Calculated properties

| formula | space group | system | theory | computed widest gap near the Fermi level [eV] | computed gap between filled and empty levels [eV] |
|---|---|---|---|---|---|
| Zn₅Hg₃S₄Te₄ | Pm | S_Hg[0] defect (next to 4 S), 32-atom host supercell | ωB97X | 5.120 | 5.120 |